Computed values

r2SCAN+rVV10 predicts that a surface Cu atom (bonded to 8 Cu, and to Cl of the adsorbate; level with the adsorbate-free surface's top heavy atom; one of 4 alike) beside reacted MoO2Cl2 (split into ClMoO2 (on Cu) and Cl (on Cu)) on bare Cu(100) surface (adsorbed at an areal density of 0.99/nm²) (remark: other products may be lower) has a shortest Cu–Cu bond length of 2.45 Å, a longest Cu–Cu bond length of 2.61 Å and a copper–chlorine bond distance to the adsorbate of 2.45 Å.